Computed values

Compound	Space group	System	Functional	Remark	Result
hexagonal LiCdBO₃	-	-	HISS	-	computed widest gap in the density of states around EF 4.794 eV; computed energy gap between occupied and unoccupied states 4.794 eV
orthorhombic Ga₃NAs₂	No. 25	neutral As vacancy (site 1 of 3), 24-atom cell	PBE0	-	computed widest gap in the density of states around EF 0.243 eV; computed energy gap between occupied and unoccupied states 0.000 eV
triclinic AgCu₃In₄Te₈	No. 1	Ni substituting for Cu (site 1 of 3), 1 in 6	HSE06	-	computed widest gap in the density of states around EF 0.902 eV; computed energy gap between occupied and unoccupied states 0.902 eV; total magnetic moment per cell 1 μ_B; highest spin moment of any atom 0.960 μ_B
monoclinic CaSnP₂O₈	No. 12	Pb substituting for Sn, 1 in 4	DD-r2SCANH	-	computed widest gap in the density of states around EF 6.132 eV; computed energy gap between occupied and unoccupied states 6.132 eV
rhombohedral SrBi₂S₄	No. 166	Sb substituting for Bi, 1 in 8	rVV10	-	computed widest gap in the density of states around EF 0.828 eV; computed energy gap between occupied and unoccupied states 0.828 eV
rhombohedral YWN₃	No. 161	neutral antisite Y on the W sublattice, 40-atom cell	DD-r2SCANH	-	computed widest gap in the density of states around EF 1.222 eV; computed energy gap between occupied and unoccupied states 0.691 eV; total magnetic moment per cell 3 μ_B; highest spin moment of any atom 0.466 μ_B
tetragonal GeSiO₄	No. 113	neutral Si vacancy, 24-atom cell	B3LYP	doubtful: the moment doesn't fit the electron count, so bands are partly filled on this k-mesh	computed widest gap in the density of states around EF 3.561 eV; computed energy gap between occupied and unoccupied states 0.000 eV; total magnetic moment per cell 3.75 μ_B; highest spin moment of any atom 0.566 μ_B
Sr2ZrMnO6	Fm-3m	S substituting for O, 1 in 24	r2SCAN0	not the ground state	computed widest gap in the density of states around EF 3.500 eV; computed energy gap between occupied and unoccupied states 3.500 eV; total magnetic moment per cell 12 μ_B; highest spin moment of any atom 2.740 μ_B
cubic Cd₃ZnSe₄	No. 215	neutral antisite Zn on the Cd sublattice, 32-atom cell	GW (G0W0 from r2SCAN)	-	computed widest gap in the density of states around EF 1.413 eV; computed energy gap between occupied and unoccupied states 1.413 eV
trigonal CsCu₃S₂	No. 164	-	r2SCAN	-	computed widest gap in the density of states around EF 1.771 eV; computed energy gap between occupied and unoccupied states 1.771 eV
cubic Rb₂AgCrCl₆	No. 225	-	HSE06	-	computed widest gap in the density of states around EF 2.676 eV; computed energy gap between occupied and unoccupied states 2.676 eV; highest spin moment of any atom 2.904 μ_B
Sc2MnTeO8	Cmmm	-	DD-PBE0	-	computed widest gap in the density of states around EF 2.280 eV; computed energy gap between occupied and unoccupied states 2.280 eV; highest spin moment of any atom 2.704 μ_B
tetragonal FrRb₃Se₂	No. 115	neutral Rb vacancy (site 3 of 3), 24-atom cell	HSE06	-	computed widest gap in the density of states around EF 2.039 eV; total magnetic moment per cell 1 μ_B; highest spin moment of any atom 0.188 μ_B
Sn2Ge9Si	Cm	Pb substituting for Sn (next to 4 Ge), 1 in 4	HISS	-	computed widest gap in the density of states around EF 0.204 eV; computed energy gap between occupied and unoccupied states 0.204 eV
hexagonal Cs₃AuO	No. 194	-	SCAN	-	computed widest gap in the density of states around EF 1.573 eV; computed energy gap between occupied and unoccupied states 1.573 eV
trigonal CsMnBiCl₆	No. 149	-	HSE06	-	computed widest gap in the density of states around EF 4.572 eV; computed energy gap between occupied and unoccupied states 4.572 eV; highest spin moment of any atom 4.591 μ_B